Simulation summary

crystal & symmetry & method & result \\
\hline
LiAl(PO$_{4}$)(OH) & No. 2 & r²SCAN+rVV10 & calculated direct band gap 6.78 eV \\
ScAsO$_{4}$ & No. 13 & r2SCAN & D$_{calc}$ 4.93 g cm⁻³; formation energy ΔE$_{cp}$ relative to the most competing phases 84 meV/atom \\
P2-NaCoO$_{2}$ & - & r²SCAN+U & volume 9 Å3/atom \\
LiV$_{2}$F$_{6}$ & No. 163 & r²SCAN+U & maximum magnetic moment on an individual atom 2.20 μB; saturation magnetisation μ_0M_s 0.59 T; lowest energy among non-FM spin configurations, referenced to FM 9 meV per magnetic atom \\